Simulation summary

Crystal, Case, Functional, Remark, Result
a-In–Ga–Zn–O with cation ratio In:Ga:Zn = 1:1:2, "Ga atom (neighbours O at 1.82, 1.83, 1.84 and 1.98 Å; nearest metal Ga at 2.78 Å; 1.79 Å from the defect) at an O vacancy (charge +2; the missing O was bonded to 1 In and 2 Ga; nearest metals Ga at 1.8 Å, In at 2.4 Å, Ga at 2.7 Å, Ga at 3.2 Å and In at 3.6 Å)", HSE06 ΔSCF on r2SCAN geometries, "not checked against measurements; a learned potential made the glass; without the cell's charged background, about 0.2 eV higher per unit of positive charge", XPS chemical shift ΔEb of the Ga 2p level relative to its mean in the defect-free film 0.69 eV
amorphous Ga-Zn oxide (Ga:Zn = 1:5), "Ga atom (with a share of the trapped electrons; neighbours O at 1.89, 1.90 and 2.06 Å; nearest metal Zn at 2.42 Å; 3.33 Å from the defect) at interstitial H (charge -1; as a hydroxyl; nearest metals Ga at 2.4 Å, Zn at 2.4 Å, Zn at 2.8 Å, Zn at 3.0 Å and Zn at 3.1 Å)", r2SCAN ΔSCF, "not checked against measurements; a learned potential made the glass; metals trap two of the electrons, and in HSE06 such forms are almost never as stable as charge +1; includes a lasting rearrangement of the glass; without the cell's charged background, about 0.2 eV higher per unit of positive charge", XPS chemical shift ΔEb of the Ga 2p level relative to its mean in the defect-free film -0.41 eV
Al0.25Ga0.75N(0001)–Al2O3 interface structure, Ga atom (bonded to 1 O at 1.91 Å and 3 N at 1.93 to 1.97 Å; 3.5 Å from the defect's centre; 0.9 Å into the Al0.25Ga0.75N from the interface at the Ga face (0001) of Al0.25Ga0.75N) at interstitial H (charge +1; 0.7 Å into the amorphous Al2O3 from the interface at the Ga face (0001) of Al0.25Ga0.75N) in a stack, r2SCAN ΔSCF on HSE06 geometries, atoms' shifts narrowly missed their lab check; one small model of the interface; the glass has partly ordered; a bond of the stack has broken, Ga 2p core-level shift relative to the mean binding energy inside defect-free Al0.25Ga0.75N 0.81 eV
amorphous Al2O3 on amorphous InGaZn4O7, Ga atom (bonded to 3 O at 1.88 to 2.06 Å and 1 Zn at 2.38 Å; 1.7 Å from the defect's centre; 2.2 Å into the amorphous InGaZn4O7 from the interface) at an O vacancy (charge 0; 1.0 Å into the amorphous InGaZn4O7 from the interface) in a stack, r2SCAN ΔSCF on HSE06 geometries, atoms' shifts narrowly missed their lab check; one small model of the interface; includes a wider rearrangement of the stack; atoms move off their sites, Ga 2p XPS peak shift toward higher binding energy from the average position inside the amorphous InGaZn4O7 before the defect is introduced -0.40 eV
amorphous In-Ga-Zn oxide (In:Ga:Zn = 2:3:1), "Ga atom (with a share of the trapped electrons; neighbours O at 1.84, 1.88 and 1.89 Å; nearest metal In at 2.63 Å; 4.05 Å from the defect) at interstitial H (charge -1; as a hydroxyl; nearest metals Zn at 2.3 Å, Zn at 2.4 Å, Ga at 2.5 Å, Ga at 2.6 Å and Zn at 2.7 Å)", LAK ΔSCF on r2SCAN geometries, "not checked against measurements; a learned potential made the glass; metals trap two of the electrons, and in HSE06 such forms are almost never as stable as charge +1; without the cell's charged background, about 0.2 eV higher per unit of positive charge", XPS chemical shift ΔEb of the Ga 2p level relative to its mean in the defect-free film -0.62 eV
amorphous indium gallium oxide with an atomic In:Ga ratio of 1:5, "Ga atom (neighbours O at 1.84, 1.87 and 1.87 Å; H at 1.62 Å; nearest metal Ga at 2.78 Å; 1.62 Å from the defect) at an O vacancy holding one H (charge +1; as H on metal; the missing O was bonded to 1 In and 2 Ga; nearest metals Ga at 1.9 Å, Ga at 2.1 Å, In at 2.2 Å, Ga at 3.6 Å and Ga at 3.6 Å)", HSE06 ΔSCF on r2SCAN geometries, "not checked against measurements; a learned potential made the glass; without the cell's charged background, about 0.2 eV higher per unit of positive charge", XPS chemical shift ΔEb of the Ga 2p level relative to its mean in the defect-free film 0.06 eV
a-In–Ga–Zn–O with cation ratio In:Ga:Zn = 2:1:1, "Ga atom (with a share of the trapped electrons; neighbours O at 1.86, 1.88 and 2.03 Å; nearest metal Ga at 2.48 Å; 1.64 Å from the defect) at an O vacancy holding one H (charge -1; as H on metal; the missing O was bonded to 1 In, 2 Ga and 1 Zn; nearest metals Ga at 1.6 Å, Ga at 1.6 Å, Zn at 2.1 Å, In at 2.1 Å and In at 3.7 Å)", r2SCAN ΔSCF, "not checked against measurements; a learned potential made the glass; it may ionize in a larger cell; metals trap two of the electrons, and in HSE06 such forms are almost never as stable as charge +1; without the cell's charged background, about 0.2 eV higher per unit of positive charge", XPS chemical shift ΔEb of the Ga 2p level relative to its mean in the defect-free film -0.35 eV
monoclinic ZrO2, "Ga on the Zr site next to interstitial F (Ga_{Zr}–F_{i}), charge -2, on the O site with 3 Zr at 2.05 to 2.16 Å, atom: Ga with 5 O at 1.91 to 2.30 Å, part of the defect", r2SCAN ΔSCF, "such values missed their lab check, which had only other elements", Ga 2p core-level shift with respect to Ga_Zr in the -1 charge state 0.03 eV; initial-state Ga 2p binding-energy shift with respect to the Ga_Zr defect with charge -1 0.04 eV; final-state relaxation contribution to the Ga 2p BE shift (reference: Ga on the Zr sublattice at charge -1) -0.01 eV
a-In–Ga–Zn–O with cation ratio In:Ga:Zn = 1:3:2, "Ga atom (neighbours O at 1.86, 1.87 and 1.89 Å; H at 1.60 Å; nearest metal Zn at 2.92 Å; 1.6 Å from the defect) at an O vacancy holding one H (charge -1; as H on metal; the missing O was bonded to 2 Ga and 2 Zn; nearest metals Ga at 1.8 Å, Zn at 2.2 Å, Ga at 2.4 Å, Zn at 3.3 Å and Ga at 3.6 Å)", r2SCAN ΔSCF, "not checked against measurements; a learned potential made the glass; metals trap two of the electrons, and in HSE06 such forms are almost never as stable as charge +1; without the cell's charged background, about 0.2 eV higher per unit of positive charge", XPS chemical shift ΔEb of the Ga 2p level relative to its mean in the defect-free film 0.16 eV
a-In–Ga–Zn–O with cation ratio In:Ga:Zn = 4:2:3, "Ga atom (neighbours O at 1.84 and 1.88 Å; H at 1.56 and 1.67 Å; nearest metal Zn at 2.93 Å; 1.55 Å from the defect) at an O vacancy holding two H (charge 0; as two H on metals; the missing O was bonded to 1 In, 1 Ga and 2 Zn; nearest metals Ga at 1.6 Å, Zn at 1.9 Å, In at 2.5 Å, Zn at 2.7 Å and Zn at 3.4 Å)", HSE06 ΔSCF on r2SCAN geometries, not checked against measurements; a learned potential made the glass, XPS chemical shift ΔEb of the Ga 2p level relative to its mean in the defect-free film -0.10 eV
Al2O3 film on the As-terminated In0.5Ga0.5As(001) substrate, "Ga atom (bonded to 1 S at 2.28 Å and 3 As at 2.49 to 2.54 Å; bonded to the added S; 2.5 Å into the In0.5Ga0.5As from the interface) at an As dangling bond (backed by one As, one Ga and one In) with S in place of the As (charge -2; 1.0 Å into the In0.5Ga0.5As from the interface) in a stack", PBEsol ΔSCF on HSE06 geometries, atoms' shifts narrowly missed their lab check; one small model of the interface; the alloy is an ordered stand-in; includes a wider rearrangement of the stack, "Ga 2p binding energy shift with respect to the same atom without the defect -0.48 eV; Ga 2p binding-energy shift excluding final-state screening, vs. the same atom with no defect -0.60 eV; screening part of the defect-induced Ga 2p core-level shift (same atom, with vs. without the defect) 0.12 eV"
amorphous indium gallium oxide with an atomic In:Ga ratio of 1:2, "Ga atom (neighbours O at 1.86, 1.91, 2.10 and 2.22 Å; H at 1.55 Å; nearest metal Ga at 2.90 Å; 1.55 Å from the defect) at an O vacancy holding two H (charge +2; as one H on metal and a hydroxyl; the missing O was bonded to 2 In and 1 Ga; nearest metals Ga at 1.9 Å, In at 2.7 Å, Ga at 3.0 Å, Ga at 3.2 Å and In at 3.4 Å)", LAK ΔSCF on r2SCAN geometries, "not checked against measurements; a learned potential made the glass; without the cell's charged background, about 0.2 eV higher per unit of positive charge", XPS chemical shift ΔEb of the Ga 2p level relative to its mean in the defect-free film 0.22 eV